We ran r2SCAN+rVV10 on a trigonal thallium selenide Tl$_2$Se(0001) slab [P$\bar{3}$m1, trigonal] and found that its specific surface energy is 0.22 J/m².
When the (31-1) surface of Cs2HfTe3 [C2/c] is calculated with r²SCAN, the specific surface energy is 0.18 J/m².
When an orthorhombic barium thulium nickel oxide BaTm$_2$NiO$_5$(110) slab [Immm, orthorhombic] is calculated with r2SCAN+U, the specific surface energy is 1.04 J/m².
When a tetragonal titanium nitride Ti$_4$N$_5$(001) slab [I4/m, tetragonal] is calculated with r²SCAN, the specific surface energy is 1.28 J/m².
When the (0001) facet of hexagonal Re$_3$Rh intermetallic [P6$_3$/mmc, hexagonal] is calculated with r²SCAN, the specific surface energy is 2.95 J/m².
We ran r²SCAN on the (110) facet of orthorhombic Ni$_5$GaAl$_2$ intermetallic [Cmmm, orthorhombic] (ISPIN = 1) and found that its specific surface energy is 2.08 J/m².
When a tetragonal indium selenide In$_3$Se$_4$(112) slab [I$\bar{4}$2m, tetragonal] is calculated with r2SCAN+rVV10, the specific surface energy is 0.24 J/m².
When a spinel MnGa$_2$O$_4$(100) slab is calculated with r²SCAN, the specific surface energy is 1.29 J/m².
We ran r²SCAN on a hexagonal yttrium tin nitride Y$_4$SnN$_3$(0001) slab [P6$_3$/mmc, hexagonal] and found that its specific surface energy is 1.86 J/m².
We ran r²SCAN on a tetragonal magnesium cadmium tin phosphide MgCdSn$_2$P$_4$(114) slab [I$\bar{4}$, tetragonal] and found that its specific surface energy is 0.84 J/m².
We ran r2SCAN+U on an orthorhombic lithium calcium phosphide LiCaP(001) slab [Pnma, orthorhombic] and found that its specific surface energy is 0.93 J/m².
We ran GGA-PBEsol on the (112) surface of YCu2Si2 [I4/mmm] and found that its specific surface energy is 1.65 J/m².